Simulation summary

| crystal | system | method | quadrupole coupling eQVzz/h of ²⁵Mg [MHz] | net spin on the atom (in its Voronoi cell) [electrons] |
|---|---|---|---|---|
| rocksalt MgO | N-for-O substitution adjacent to a Na-for-Mg substitution, charge +3, spin 1/2, about C1 symmetry, nucleus: Mg with 5 O at 1.87 to 2.47 Å and 1 N at 1.96 Å, 1.96 Å from the atom with the most spin | r²SCAN on HSE06 geometries | 13.5 | 0.021 |